Computed values

1. GaKSi₃O₈ feldspar (P1̄): r2SCAN volume per atom 14 Å3/atom